formula  space group  method  remark  ratio of bulk to shear moduli (K/G)  longitudinal sound velocity vL [km/s]  vt [km/s]  average sound velocity [km/s]  θD [K]  κL,min [W m⁻¹ K⁻¹]
Y₆NiI₁₀  P1̄  r2SCAN+rVV10  -  1.46  2.91  1.74  1.93  173  0.33
YbGa₂Al₂  I4/mmm  DFT-r2SCAN  metallic, and in good metals electrons carry most of the heat  1.70  4.44  2.55  2.83  316  0.74
Pd₂SnS₃  P3̄m1  DFT-r2SCAN  metallic, and in good metals electrons carry most of the heat  2.55  3.70  1.88  2.10  233  0.57
Zr₂Nb₂Ru  I4/mmm  DFT-r2SCAN  metallic, and in good metals electrons carry most of the heat  2.75  5.22  2.58  2.90  326  0.82